4H-SiC, defect pair of a scandium substitutional on silicon and a nitrogen substitutional on carbon, 4H polytype, charge 0, on the C site with 4 Si at 1.88 to 1.90 Å and the Si site with 4 C at 1.88 to 1.89 Å, atom: Sc with 3 C at 2.10 to 2.14 Å and 1 N at 2.11 Å, part of the defect / HSE06 ΔSCF on r2SCAN geometries (remark: such values missed their lab check, which had only other elements) / ΔE_B(Sc 2p) relative to Sc_Si (q = -1): 0.94 eV